Computed values

## TiMo2C3 (space group P63/mmc)
r²SCAN results
average volume per atom: 10 A^3/atom

## tetragonal ZrPbTl₃Te₄I (space group P4₁)
r2SCAN+rVV10 results
average volume per atom: 35 A^3/atom